{"formula": "Ga2Mg3Bi3", "sg": "Fmmm", "xc": "LAK", "remark": "doubtful: it includes the strain energy of another functional's geometry", "energy of mixing from GaBi3 and GaMg3 in the Pm-3m structure [meV/atom]": 10.14}